{"formula": "Se4 V1 W1", "case": "2D sheet", "xc": "DFT (r2SCAN)", "magnetic moment [μB/atom]": 0.2}
{"formula": "cubic Cs2 F6 Fe1 Na1", "sg": "Fm-3m", "case": "-4.5% biaxial strain parallel to (001)", "xc": "DFT (LDA)", "magnetic moment [μB/atom]": 0.5}
{"formula": "KCo2SnF9", "sg": "C2/c", "xc": "PBE+U", "magnetic moment [μB/atom]": 0.0}
{"formula": "Fe2Ag4GaSi", "sg": "R-3m", "xc": "DFT-PBE", "magnetic moment [μB/atom]": 0.8}
{"formula": "Cr3MnSe4", "sg": "P2/m", "xc": "RPBE", "magnetic moment [μB/atom]": 0.1}
{"formula": "AgBiMn2O6", "sg": "Cmmm", "xc": "DFT (r2SCAN)", "magnetic moment [μB/atom]": 0.6}
{"formula": "tetragonal Ag1 Ru1", "sg": "P4/mmm", "xc": "DFT (r2SCAN)", "remark": "doubtful", "magnetic moment [μB/atom]": 0.8}
{"formula": "wüstite (FeO)", "xc": "DFT (LDA)", "magnetic moment [μB/atom]": 2.0}
{"formula": "monoclinic Mo1 O8 V3", "sg": "C2/m", "xc": "DFT-PBEsol", "magnetic moment [μB/atom]": 0.3}
{"formula": "monoclinic Fe1 O2 Ta1 Te2", "sg": "P2/m", "xc": "LAK", "magnetic moment [μB/atom]": 0.0}
{"formula": "orthorhombic Cr2 O4 Si1", "sg": "Fddd", "xc": "DFT-PBE", "magnetic moment [μB/atom]": 0.0}
{"formula": "Heusler MoCo2Si", "sg": "Fm-3m", "xc": "WC", "magnetic moment [μB/atom]": 0.6}
{"formula": "trigonal Nb1 S8 V1 W2", "sg": "P3m1", "case": "+2.25% biaxial strain parallel to (0001)", "xc": "vdW-DF2", "magnetic moment [μB/atom]": 0.1}
{"formula": "orthorhombic B4 Mn1", "sg": "Immm", "case": "FM spin arrangement", "xc": "DFT (r2SCAN)", "magnetic moment [μB/atom]": 0.1}
{"formula": "trigonal Re1 Se4 Sn1", "sg": "P-3m1", "case": "at a pressure of 1.5 GPa", "xc": "DFT (LDA)", "magnetic moment [μB/atom]": 0.1}
{"formula": "hexagonal Co1 Ge1 W1", "sg": "P-62m", "case": "antiferromagnetic order between adjacent (0001) planes", "xc": "DFT-PBEsol", "magnetic moment [μB/atom]": 0.0}
{"formula": "MoSn3S8", "sg": "R-3m", "xc": "r2SCAN+rVV10", "magnetic moment [μB/atom]": 0.2}
{"formula": "orthorhombic Co1 Fe1", "sg": "Cmmm", "case": "under uniaxial strain of -1% in the [001] direction", "xc": "vdW-DF", "magnetic moment [μB/atom]": 2.1, "lab value": "unstrained Co1 Fe1 (ordered CsCl type, Pm-3m): saturation moment per atom 2.5 μB (298 K, atomically ordered, approximate value)"}
{"formula": "Ni2FeSi", "sg": "Fm-3m", "case": "on the lattice of Ru2FeSi", "xc": "DFT-PBE", "magnetic moment [μB/atom]": 0.8}
{"formula": "NiPd", "sg": "Pm-3m", "xc": "DFT (LDA)", "magnetic moment [μB/atom]": 0.0}
{"formula": "Mn2NiZnAl4", "sg": "Pmmm", "case": "-4.5% biaxial strain in the (001) plane", "xc": "DFT-PBE", "magnetic moment [μB/atom]": 0.6}
{"formula": "MnMoN2", "sg": "P-6m2", "case": "at 3 GPa", "xc": "DFT-PBEsol", "magnetic moment [μB/atom]": 0.0}
{"formula": "monoclinic Co3 Ge2 Ni1", "sg": "Pm", "xc": "DFT-PBEsol", "magnetic moment [μB/atom]": 0.3}
{"formula": "trigonal Cr1 Hf1 Sb2", "sg": "P-3m1", "case": "+1% biaxial strain parallel to (0001)", "xc": "rSCAN", "magnetic moment [μB/atom]": 0.0}
{"formula": "orthorhombic Co1 Gd1 Ni4", "sg": "Cmmm", "case": "under uniaxial strain of +1.5% in the [100] direction", "xc": "r2SCAN+rVV10", "magnetic moment [μB/atom]": 1.7}
{"formula": "tetragonal Fe2 Pd3 Pt3", "sg": "P4mm", "case": "same cell size and shape as Fe2Pt3Ni3", "xc": "DFT-PBE", "magnetic moment [μB/atom]": 1.0}
{"formula": "NaCl-type GdN", "xc": "DFT (r2SCAN)", "magnetic moment [μB/atom]": 3.5, "lab value": "saturation moment per atom 3.3 μB (0 K)"}
{"formula": "tetragonal Fe1 Nb1 O6 Pb2", "sg": "P4/mmm", "case": "+0.8% biaxial strain parallel to (001)", "xc": "DFT (r2SCAN)", "magnetic moment [μB/atom]": 0.5}
{"formula": "tetragonal Cu1 O4 Pr2", "sg": "I4/mmm", "xc": "DFT (r2SCAN)", "magnetic moment [μB/atom]": 0.5}
{"formula": "MnFeSb", "sg": "P-62m", "xc": "DFT (r2SCAN)", "magnetic moment [μB/atom]": 1.9}
{"formula": "orthorhombic F4 Mg1 Mn1", "sg": "Cmmm", "case": "under uniaxial strain of +1% in the [010] direction", "xc": "RPBE", "magnetic moment [μB/atom]": 0.8}
{"formula": "MnSnCl6", "sg": "R3", "case": "+2% biaxial strain in the (0001) plane", "xc": "BLYP", "magnetic moment [μB/atom]": 0.6}